Calculated properties

MgZnGeSe₄ (space group I-4, No. 82), on the lattice of ZnCdGeSe4
functional: LDA
calculated band gap Eg: 1.71 eV

Cu2InGaO4 (space group C2/m)
functional: LC-ωPBE+SOC
calculated band gap Eg: 7.37 eV

Pb2Cd2SeTe3 (space group Pm)
functional: LDA
calculated band gap Eg: 0.54 eV

CaAg₂GeS₄ (space group I222, No. 23), +0.75% uniaxial strain along [100]
functional: DD-RSH-CAM
calculated band gap Eg: 1.74 eV

Cu₃VS₃Se (space group R3m, No. 160), +1.5% uniaxial strain along [11-20]
functional: PBEsol
calculated band gap Eg: 0.93 eV

Sc₂Pd₃Sn₂ (space group R3m, No. 160)
functional: r2SCAN+D3(BJ)
calculated band gap Eg: 0.00 eV

Sr₂Ga₃Al (space group Cm, No. 8)
functional: HSE06
calculated band gap Eg: 0.00 eV

Ir2CuPt (space group Fm-3m)
functional: PBEsol
calculated band gap Eg: 0.00 eV

In4PSb3 (space group P-4m2)
functional: PBEsol
calculated band gap Eg: 0.00 eV

LaMgAsO (space group P4/nmm, No. 129)
functional: LDA
calculated band gap Eg: 1.28 eV

rhombohedral graphite (carbon) (space group R-3m, No. 166), +2% uniaxial strain along [11-20], other dimensions held
functional: LDA
calculated band gap Eg: 0.00 eV
measured: unstrained C (diamond, Fd-3m): band gap = 5.5 eV (bulk)

AsSb₃Se₃Te₃ (space group Pm, No. 6)
functional: PBE0
calculated band gap Eg: 1.00 eV

ScGa₅N₆ (space group Cm, No. 8)
functional: r2SCAN+D3(BJ)-ATM
calculated band gap Eg: 2.61 eV

MgHfIrIn (space group F-43m, No. 216)
functional: BLYP
calculated band gap Eg: 0.00 eV

Sc₆Zn₂HgAl₃ (space group Cmmm, No. 65)
functional: SOGGA
calculated band gap Eg: 0.00 eV

MgZn₃SSe₃ (space group Pmm2, No. 25)
functional: HSE06
calculated band gap Eg: 2.80 eV